Within r2SCAN, F at the Σ5 (001) twist grain boundary in fcc Ir (1.35 solute atoms per nm²) (remark: this method missed its lab check) is found to have an energy change on moving the solute from its most stable bulk Ir site to the most stable segregation site (negative if bound) of -1.64 eV.